Calculated properties

Formula & Symmetry & Theory & Calculated bandgap energy [eV] \\
\hline
Pb4SSeTe2 & Pmm2 & r2SCAN+rVV10 & 0.69 \\